Relaxed structures from a DFT study of Sn(NMe2)4 adsorbed on GaN(0001), with NH2 on three in four of the top Ga atoms and NH3 on the rest

They can include metastable forms and reference structures, such as a clean host or a free molecule. Learned potentials proposed many of the starting structures, and made any amorphous part.

A slab (C8Ga48H60N64Sn), relaxed in r2SCAN+rVV10 with the first 57 atoms held:
181
Lattice="11.0056 0 0 -5.5028 9.5311 0 0 0 36" pbc="T T F"
H 1.828 0.011 5
H -0.904 1.588 5
H 1.828 3.165 5
H 7.331 3.188 5
H 4.598 4.766 5
H 7.33 6.342 5
H 1.827 6.365 5
H -0.904 7.942 5
H 1.828 9.52 5
N 7.339 0.003 6.02
N 4.586 1.588 5.954
N 10.085 1.588 6.02
N 1.836 3.18 6.02
N 7.339 3.174 6.02
N -0.917 4.766 5.954
N 4.582 4.766 6.02
N -3.667 6.357 6.02
N 1.836 6.351 6.02
N -0.921 7.942 6.02
N 4.586 7.943 5.954
N -3.667 9.528 6.02
Ga 3.708 0.068 6.603
Ga 0.917 1.588 6.64
Ga 6.341 1.589 6.604
Ga 3.708 3.109 6.603
Ga -1.795 3.245 6.604
Ga 0.839 4.766 6.603
Ga 6.42 4.766 6.64
Ga -1.795 6.286 6.603
Ga 3.708 6.422 6.603
Ga 0.917 7.943 6.64
Ga 6.342 7.943 6.603
Ga 3.708 9.463 6.604
N 3.668 0 8.56
N 9.171 0 8.56
N 0.917 1.589 8.56
N 6.42 1.589 8.56
N -1.834 3.177 8.56
N 3.668 3.177 8.56
N 0.917 4.766 8.56
N 6.42 4.766 8.56
N -1.834 6.354 8.56
N 3.668 6.354 8.56
N -4.586 7.943 8.56
N 0.917 7.943 8.56
Ga 1.834 0 9.198
Ga 7.337 0 9.198
Ga -0.917 1.589 9.198
Ga 4.586 1.589 9.198
Ga 1.834 3.177 9.198
Ga 7.337 3.177 9.198
Ga -0.917 4.766 9.198
Ga 4.586 4.766 9.198
Ga -3.668 6.354 9.198
Ga 1.834 6.354 9.198
Ga -0.917 7.943 9.198
Ga 4.586 7.943 9.198
N 1.836 0.004 11.143
N -0.912 1.586 11.137
N 4.587 1.586 11.147
N 1.83 3.172 11.136
N 7.337 3.183 11.138
N -0.919 4.766 11.147
N 4.592 4.764 11.136
N 1.831 6.36 11.137
N 7.334 6.353 11.144
N -0.915 7.939 11.144
N 4.587 7.944 11.146
N 1.829 9.527 11.138
Ga 9.164 0.004 11.78
Ga 0.917 1.587 11.804
Ga 6.428 1.591 11.782
Ga 3.664 3.182 11.777
Ga 9.171 3.168 11.781
Ga 0.924 4.766 11.777
Ga 6.421 4.765 11.804
Ga 3.666 6.347 11.776
Ga -1.839 6.357 11.791
Ga -4.58 7.946 11.789
Ga 0.915 7.943 11.807
Ga -1.833 9.524 11.791
N 9.156 0.005 13.721
N 0.917 1.586 13.744
N 6.434 1.597 13.723
N 3.662 3.185 13.715
N 9.174 3.16 13.724
N 0.928 4.766 13.716
N 6.422 4.765 13.744
N 3.665 6.343 13.713
N -1.846 6.35 13.745
N 0.912 7.942 13.748
N -4.583 7.954 13.741
N -1.826 9.522 13.743
Ga 4.593 1.6 14.277
Ga -0.909 4.753 14.278
Ga 4.572 7.941 14.276
Ga 1.845 0.012 14.405
Ga 7.324 0 14.4
Ga 10.094 1.574 14.4
Ga 1.832 3.178 14.395
Ga 7.346 3.187 14.399
Ga 4.585 4.762 14.393
Ga 1.838 6.355 14.395
Ga 7.319 6.356 14.405
Ga -0.916 7.925 14.415
N 7.201 0.063 16.319
N 1.99 0.161 16.307
N 10.108 1.419 16.316
N 4.644 1.695 16.263
N 1.737 3.194 16.311
N 7.474 3.272 16.317
N -0.858 4.668 16.27
N 4.622 4.668 16.309
N 1.909 6.422 16.31
N 7.125 6.395 16.307
N -0.816 7.754 16.313
N 4.481 7.929 16.262
H 4.686 2.698 16.53
H -0.011 4.133 16.541
H 3.597 7.458 16.535
H 5.479 1.181 16.586
H 3.784 1.279 16.63
H 1.845 2.214 16.587
H -1.724 4.196 16.579
H 5.41 5.256 16.592
H -0.798 5.625 16.629
H 1.008 6.82 16.588
H 5.282 7.397 16.614
H 4.502 8.91 16.585
H 8.06 0.457 16.696
H -0.058 1.862 16.677
H 9.36 1.984 16.709
H 7.38 2.336 16.704
H 2.564 3.637 16.703
H 6.656 3.755 16.68
H 3.82 5.154 16.702
H 1.878 5.483 16.697
H -3.548 7.258 16.721
H 1.709 8.642 16.677
H -2.847 9.038 16.702
H 1.122 0.067 16.824
H 7.592 5.637 16.793
H -1.654 7.537 16.839
H -0.346 8.517 16.788
H 4.175 0.093 18.671
H -2.36 5.055 18.738
H 6.232 7.657 18.651
H -0.24 6.303 18.775
H 3.224 1.571 18.914
H 5.453 9.242 18.876
C 4.024 0.942 19.343
H 4.946 1.54 19.337
H 4.595 7.755 19.31
C 5.584 8.236 19.313
H 7.209 5.752 19.497
N -2.087 6.993 19.514
C -2.71 5.673 19.575
C -0.635 6.87 19.627
H -0.161 7.854 19.617
H -2.47 5.12 20.498
H -0.315 6.346 20.543
N 3.731 0.479 20.683
N 6.125 8.262 20.656
Sn -2.863 8.308 20.896
H -0.309 0.576 21.203
H 2.64 2.226 21.255
C 3.461 1.575 21.595
C 5.321 9.07 21.555
H 4.354 2.205 21.697
H 4.318 8.635 21.654
H -5.233 9.102 22.549
H 3.205 1.194 22.586
H 6.608 6.741 22.947
N -2.641 7.885 22.863
H -0.745 8.778 22.964
H -2.951 5.875 23.5
C -3.452 6.856 23.48
H -0.772 7.089 23.509
C -1.343 8.031 23.49
H -3.682 7.123 24.521
H -1.456 8.362 24.532

A slab (C8Ga48H60N64Sn), relaxed in r2SCAN+rVV10 with the first 57 atoms held:
181
Lattice="11.0056 0 0 -5.5028 9.5311 0 0 0 36" pbc="T T F"
H 1.828 0.011 5
H -0.904 1.588 5
H 1.828 3.165 5
H 7.331 3.188 5
H 4.598 4.766 5
H 7.33 6.342 5
H 1.827 6.365 5
H -0.904 7.942 5
H 1.828 9.52 5
N 7.339 0.003 6.02
N 4.586 1.588 5.954
N 10.085 1.588 6.02
N 1.836 3.18 6.02
N 7.339 3.174 6.02
N -0.917 4.766 5.954
N 4.582 4.766 6.02
N -3.667 6.357 6.02
N 1.836 6.351 6.02
N -0.921 7.942 6.02
N 4.586 7.943 5.954
N -3.667 9.528 6.02
Ga 3.708 0.068 6.603
Ga 0.917 1.588 6.64
Ga 6.341 1.589 6.604
Ga 3.708 3.109 6.603
Ga -1.795 3.245 6.604
Ga 0.839 4.766 6.603
Ga 6.42 4.766 6.64
Ga -1.795 6.286 6.603
Ga 3.708 6.422 6.603
Ga 0.917 7.943 6.64
Ga 6.342 7.943 6.603
Ga 3.708 9.463 6.604
N 3.668 0 8.56
N 9.171 0 8.56
N 0.917 1.589 8.56
N 6.42 1.589 8.56
N -1.834 3.177 8.56
N 3.668 3.177 8.56
N 0.917 4.766 8.56
N 6.42 4.766 8.56
N -1.834 6.354 8.56
N 3.668 6.354 8.56
N -4.586 7.943 8.56
N 0.917 7.943 8.56
Ga 1.834 0 9.198
Ga 7.337 0 9.198
Ga -0.917 1.589 9.198
Ga 4.586 1.589 9.198
Ga 1.834 3.177 9.198
Ga 7.337 3.177 9.198
Ga -0.917 4.766 9.198
Ga 4.586 4.766 9.198
Ga -3.668 6.354 9.198
Ga 1.834 6.354 9.198
Ga -0.917 7.943 9.198
Ga 4.586 7.943 9.198
N 1.835 0.003 11.144
N -0.912 1.585 11.137
N 4.586 1.587 11.145
N 1.83 3.171 11.137
N 7.337 3.183 11.138
N -0.919 4.767 11.145
N 4.592 4.765 11.136
N 1.833 6.36 11.136
N 7.334 6.354 11.145
N -0.915 7.94 11.145
N 4.587 7.944 11.147
N 1.83 9.529 11.137
Ga 9.164 0.005 11.783
Ga 0.917 1.586 11.804
Ga 6.427 1.593 11.781
Ga 3.665 3.182 11.776
Ga 9.172 3.169 11.781
Ga 0.923 4.768 11.775
Ga 6.421 4.767 11.803
Ga 3.667 6.348 11.778
Ga -1.84 6.356 11.792
Ga -4.582 7.946 11.793
Ga 0.918 7.944 11.802
Ga -1.833 9.527 11.791
N 9.156 0.005 13.725
N 0.918 1.583 13.743
N 6.431 1.599 13.721
N 3.663 3.185 13.714
N 9.178 3.161 13.722
N 0.926 4.769 13.712
N 6.421 4.768 13.742
N 3.666 6.344 13.717
N -1.845 6.351 13.746
N 0.918 7.945 13.74
N -4.585 7.954 13.748
N -1.826 9.527 13.743
Ga 4.592 1.603 14.287
Ga -0.908 4.755 14.285
Ga 4.57 7.941 14.287
Ga 1.846 0.012 14.409
Ga 7.324 0.003 14.4
Ga 10.094 1.575 14.401
Ga 1.831 3.18 14.384
Ga 7.347 3.189 14.391
Ga 4.585 4.761 14.396
Ga 1.837 6.355 14.391
Ga 7.319 6.356 14.406
Ga -0.905 7.933 14.4
N 7.18 0.086 16.313
N 1.979 0.155 16.313
N 10.104 1.413 16.317
N 4.648 1.684 16.277
N 1.728 3.195 16.294
N 7.484 3.276 16.303
N -0.853 4.655 16.278
N 4.613 4.663 16.311
N 1.892 6.431 16.305
N 7.112 6.395 16.31
N -0.877 7.719 16.297
N 4.454 7.936 16.28
H 4.689 2.686 16.548
H -0.005 4.11 16.535
H 3.557 7.48 16.538
H 5.494 1.173 16.584
H 1.839 2.215 16.569
H -1.72 4.184 16.587
H 5.405 5.247 16.594
H 0.99 6.835 16.572
H -1.786 7.403 16.616
H 4.487 8.92 16.594
H 8.059 0.408 16.709
H 3.801 1.26 16.662
H -0.069 1.866 16.684
H 9.346 1.966 16.709
H 7.382 2.337 16.681
H 2.552 3.64 16.688
H 6.672 3.762 16.672
H 3.812 5.154 16.701
H 1.856 5.495 16.7
H -0.779 5.603 16.656
H -3.675 7.294 16.722
H 5.236 7.393 16.654
H 1.575 8.679 16.69
H -2.861 9.043 16.728
H 1.107 0.086 16.826
H 7.605 5.678 16.831
H -0.623 8.517 16.873
H 2.575 1.445 18.656
H 6.514 1.394 18.658
H -2.182 7.359 18.742
H 0.253 7.367 18.741
H 6.238 3.122 18.972
H 2.847 3.162 19.02
H 1.274 2.421 19.34
H 7.808 2.391 19.332
C 2.357 2.239 19.374
C 6.724 2.209 19.355
H -3.069 8.696 19.504
H 1.128 8.689 19.528
N -0.97 8.907 19.485
C -2.169 8.079 19.571
C 0.228 8.072 19.58
H -2.23 7.488 20.501
H 0.271 7.479 20.509
N 2.759 1.849 20.712
N 6.307 1.855 20.698
Sn 4.537 0.873 20.901
H 2.946 3.859 21.424
H 6.106 3.882 21.358
C 6.569 2.924 21.646
C 2.483 2.893 21.684
H 7.651 3.097 21.722
H 1.4 3.061 21.752
H 6.203 2.655 22.64
H 2.84 2.601 22.674
N 4.548 0.291 22.84
H 2.458 0.113 22.925
H 6.64 0.167 22.918
H -2.18 8.164 23.383
H 0.314 8.195 23.377
C -2.154 9.265 23.431
C 0.26 9.295 23.426
H 3.277 0.013 24.491
H 5.829 0.043 24.487

A slab (C8Ga48H60N64Sn), relaxed in r2SCAN+rVV10 with the first 57 atoms held:
181
Lattice="11.0056 0 0 -5.5028 9.5311 0 0 0 36" pbc="T T F"
H 1.828 0.011 5
H -0.904 1.588 5
H 1.828 3.165 5
H 7.331 3.188 5
H 4.598 4.766 5
H 7.33 6.342 5
H 1.827 6.365 5
H -0.904 7.942 5
H 1.828 9.52 5
N 7.339 0.003 6.02
N 4.586 1.588 5.954
N 10.085 1.588 6.02
N 1.836 3.18 6.02
N 7.339 3.174 6.02
N -0.917 4.766 5.954
N 4.582 4.766 6.02
N -3.667 6.357 6.02
N 1.836 6.351 6.02
N -0.921 7.942 6.02
N 4.586 7.943 5.954
N -3.667 9.528 6.02
Ga 3.708 0.068 6.603
Ga 0.917 1.588 6.64
Ga 6.341 1.589 6.604
Ga 3.708 3.109 6.603
Ga -1.795 3.245 6.604
Ga 0.839 4.766 6.603
Ga 6.42 4.766 6.64
Ga -1.795 6.286 6.603
Ga 3.708 6.422 6.603
Ga 0.917 7.943 6.64
Ga 6.342 7.943 6.603
Ga 3.708 9.463 6.604
N 3.668 0 8.56
N 9.171 0 8.56
N 0.917 1.589 8.56
N 6.42 1.589 8.56
N -1.834 3.177 8.56
N 3.668 3.177 8.56
N 0.917 4.766 8.56
N 6.42 4.766 8.56
N -1.834 6.354 8.56
N 3.668 6.354 8.56
N -4.586 7.943 8.56
N 0.917 7.943 8.56
Ga 1.834 0 9.198
Ga 7.337 0 9.198
Ga -0.917 1.589 9.198
Ga 4.586 1.589 9.198
Ga 1.834 3.177 9.198
Ga 7.337 3.177 9.198
Ga -0.917 4.766 9.198
Ga 4.586 4.766 9.198
Ga -3.668 6.354 9.198
Ga 1.834 6.354 9.198
Ga -0.917 7.943 9.198
Ga 4.586 7.943 9.198
N 1.835 0.003 11.143
N -0.912 1.586 11.138
N 4.587 1.587 11.146
N 1.83 3.172 11.136
N 7.336 3.183 11.138
N -0.919 4.766 11.146
N 4.592 4.765 11.137
N 1.832 6.36 11.136
N 7.333 6.354 11.143
N -0.914 7.94 11.143
N 4.588 7.944 11.147
N 1.83 9.529 11.138
Ga 9.165 0.004 11.782
Ga 0.917 1.588 11.804
Ga 6.427 1.592 11.783
Ga 3.664 3.181 11.776
Ga 9.17 3.17 11.781
Ga 0.923 4.767 11.778
Ga 6.422 4.767 11.806
Ga 3.667 6.349 11.777
Ga -1.84 6.356 11.789
Ga -4.581 7.946 11.792
Ga 0.918 7.944 11.803
Ga -1.833 9.526 11.788
N 9.157 0.005 13.725
N 0.919 1.586 13.742
N 6.431 1.598 13.726
N 3.66 3.182 13.713
N 9.171 3.164 13.722
N 0.927 4.768 13.717
N 6.423 4.769 13.745
N 3.665 6.347 13.716
N -1.846 6.35 13.74
N 0.918 7.944 13.742
N -4.582 7.953 13.745
N -1.825 9.523 13.739
Ga 4.59 1.599 14.284
Ga -0.911 4.755 14.284
Ga 4.574 7.942 14.286
Ga 1.849 0.012 14.404
Ga 7.324 0.002 14.401
Ga -0.912 1.579 14.392
Ga 1.83 3.179 14.395
Ga 7.344 3.189 14.401
Ga 4.584 4.76 14.387
Ga 1.838 6.356 14.395
Ga 7.322 6.361 14.413
Ga -0.909 7.926 14.395
N 7.186 0.061 16.318
N 1.939 0.18 16.305
N 10.097 1.445 16.305
N 4.62 1.675 16.279
N 1.731 3.203 16.31
N 7.459 3.264 16.319
N -0.861 4.681 16.277
N 4.613 4.66 16.297
N 1.904 6.432 16.311
N 7.135 6.359 16.314
N -0.849 7.735 16.296
N 4.478 7.942 16.282
H 4.657 2.677 16.547
H -0.008 4.154 16.547
H 3.59 7.473 16.549
H 3.758 1.248 16.633
H 5.459 1.167 16.598
H 1.838 2.227 16.597
H -1.718 4.204 16.598
H 5.411 5.24 16.57
H -0.806 5.641 16.631
H 1.002 6.821 16.595
H 4.495 8.926 16.596
H 1.019 0.191 16.732
H 8.041 0.45 16.708
H -0.092 1.933 16.668
H 9.322 1.983 16.685
H 7.36 2.326 16.7
H 2.557 3.649 16.7
H 6.637 3.744 16.678
H 3.821 5.157 16.693
H 1.883 5.494 16.702
H 5.271 7.415 16.654
H -1.766 7.576 16.695
H 1.679 8.641 16.676
H 7.604 5.592 16.783
H -3.637 7.205 16.82
H -0.436 8.526 16.78
H -3.029 9.003 16.793
H 5.945 5.991 18.633
H 0.516 0.427 18.716
H -1.442 6.684 18.72
H -1.419 9.113 18.722
H 4.212 6.137 18.987
H 9.792 0.258 19.075
H 5.066 4.627 19.332
C -0.261 0.674 19.442
H -0.369 1.768 19.445
C 5.168 5.721 19.352
H -2.808 5.809 19.441
N -2.994 7.913 19.435
H 2.76 0.477 19.485
C -2.181 6.7 19.532
C -2.143 9.097 19.546
H -1.617 6.625 20.477
H -1.559 9.131 20.482
N 5.518 6.174 20.683
N 0.111 0.201 20.761
Sn -4.472 7.922 20.881
H 3.5 6.336 21.372
H 9.105 0.08 21.483
H 4.323 4.812 21.739
C 4.472 5.896 21.65
C 10.093 0.488 21.751
H 9.975 1.574 21.861
H 4.749 6.278 22.636
H 10.375 0.081 22.724
H 7.244 5.767 22.843
N -3.843 7.862 22.802
H 1.865 0.415 22.928
H -2.253 6.554 23.347
C -3.352 6.628 23.376
C -3.28 9.041 23.424
H -2.178 9.052 23.395
H -3.653 6.546 24.43
H -3.576 9.098 24.482

The free adsorbate (C8H24N4Sn), relaxed in r2SCAN+rVV10:
37
C8H24N4Sn
Sn 0 0.001 -0.007
C 0.863 2.813 0.578
N 1.082 1.694 -0.319
C 1.293 2.127 -1.688
H 0.031 3.463 0.26
H 1.763 3.442 0.625
H 0.647 2.461 1.588
H 1.393 1.268 -2.353
H 2.215 2.718 -1.759
H 0.473 2.758 -2.07
C 0.125 -2.626 -1.448
N 0.769 -1.33 -1.339
C 2.213 -1.433 -1.435
H -0.954 -2.533 -1.311
H 0.498 -3.355 -0.71
H 0.303 -3.053 -2.443
H 2.5 -1.798 -2.431
H 2.681 -0.458 -1.288
H 2.645 -2.13 -0.698
C -2.863 0.709 0.533
N -2.003 -0.055 -0.351
C -2.463 -0.015 -1.727
H -3.866 0.262 0.565
H -2.465 0.714 1.549
H -2.986 1.757 0.212
H -3.443 -0.503 -1.811
H -1.768 -0.542 -2.382
H -2.579 1.012 -2.111
C 1.466 -0.2 2.603
N 0.153 -0.308 1.996
C -0.633 -1.377 2.583
H 2.059 0.569 2.105
H 2.035 -1.143 2.567
H 1.372 0.08 3.661
H -1.59 -1.479 2.069
H -0.839 -1.159 3.639
H -0.123 -2.354 2.547
